With r2SCAN, we obtain for NdYO$_4$ in Cm (temperature: 300) a largest principal value of the r2SCAN BTE lattice thermal conductivity tensor at 300 K of 11.42 W/mK, a Tr(κ$_L$)/3 of the isotopically pure material at 300 K (BTE, r2SCAN functional) of 10.54 W/mK, a four-phonon scattering fraction for heat-carrying modes at 300 K from the Boltzmann transport equation with r2SCAN of 4.6 %, a phonon mean free path at 50% cumulative lattice thermal conductivity at 300 K (BTE, r2SCAN) of 39.3 nm, a lattice thermal conductivity along the a axis at 300 K from the Boltzmann transport equation with r2SCAN of 11.16 W/mK and a component of the lattice thermal conductivity tensor along b at 300 K (DFT-r2SCAN, BTE) of 11.30 W/mK.